Calculated properties

* orthorhombic In2Sn2O6IBr [Fmmm, no. 69]: r2SCAN+D3(BJ) (remark: doubtful: it includes the strain energy of another functional's geometry) mixing enthalpy with respect to Pmmm InSnO3Br and Pmmm InSnO3I 7.034 meV/atom